When CdZn4Te5 in R3m, no. 160 is calculated with HSE06+D3, the theoretical minimum vertical gap between the valence and conduction bands is 2.02 eV, the crystal density is 5.85 g/cc and the energy above the convex hull of competing phases is 12 meV/atom.

We ran DFT (r2SCAN) on La2YCuO5 in Cm and found that its E_form is -3.16 eV/atom.

When the (111) face of zinc-blende VN is calculated with DFT (r2SCAN), the surface energy is 1.49 J/m².

We ran DFT (r2SCAN) on MgAl2SiO6 in R-3, no. 148 and found that its net magnetization is 0.00 μ_B/atom.

We ran DFT (r2SCAN) on Nb3Cr2In in Pmma, no. 51 and found that its net magnetization is 0.00 μ_B/atom.

When NbVN2 in P63/mmc is calculated with DFT (r2SCAN) (remark: the magnetic order is undecided), the maximum on-site magnetic moment is 1.42 μB, the saturation magnetisation μ_0M_s is 0.00 T and the absolute value of the spin polarization at EF is 0.00 %.

When Lu4Cu4Mn3FeSc4O20 in P1 is calculated with r2SCAN+U, the bulk modulus K is 158 GPa.

We ran DFT (r2SCAN) on Y2MgO4 in Imm2, no. 44 and found that its crystal density is 4.81 g/cc, its energy above the convex hull of competing phases is 76 meV/atom and its atomisation energy per atom is 6.58 eV/atom.

We ran hybrid DFT (HSE06) on Zr9VO20 in P1 and found that its crystal density is 5.71 g/cc and its energy above the convex hull of competing phases is 50 meV/atom.

When the (11-20) surface of Cs4(CN)Br3 in R3m is calculated with DFT (r2SCAN), the surface energy is 0.20 J/m².

We ran r2SCANh on Y2O2(O2) in P2_1/c, no. 14 and found that its theoretical electronic band gap is 5.36 eV.

We ran DFT (r2SCAN) on K2LiAlH6 in Fm-3m and found that its crystal density is 1.67 g/cc, its energy above the convex hull of competing phases is 7 meV/atom and its atomisation energy per atom is 2.45 eV/atom. When K2LiAlH6 (R-3m) is measured, the density is 1.571 g/cm³.